Within r2SCAN meta-GGA, an ordered alloy with Nb on 1 of 16 Ru sites in Ru [P63/mmc] (neutral Ru15Nb cell of symmetry P-6m2, in tension along [0001], other stresses relaxed) is found to have a length of the most stretched Ru–Ru bond at 0% tensile strain of 2.651 angstrom, a length of the most stretched Ru–Ru bond at 1% tensile strain of 2.667 angstrom, a length of the most stretched Ru–Ru bond at 2.5% tensile strain of 2.693 angstrom, a length of the most stretched Ru–Ru bond at 5% tensile strain of 2.738 angstrom, a length of the most stretched Ru–Ru bond at 7.5% tensile strain of 2.787 angstrom and a length of the most stretched Ru–Ru bond at 8.8% tensile strain of 2.823 angstrom.